Computed values

| Formula | Space group | Functional | Remark | Result |
|---|---|---|---|---|
| HfZrVNi intermetallic | P4mm | BEEF-vdW | doubtful | average volume per atom 17.2 Å³/atom |
| Zr2ZnC (zirconium zinc carbide) | R-3m | vdW-DF3-opt1 | - | E_form -0.65 eV atom⁻¹ |